DFT results

1T-silicon ditelluride, +1.5% uniaxial strain along [11-20] by BEEF-vdW → DOS near EF (about ±0.2 eV) 0.460 states/eV per atom, average Fermi velocity 5.042 10⁵ m/s, energy relative to the unstrained structure 0.682 meV per atom, uniaxial tensile stress (negative in compression) 0.499 GPa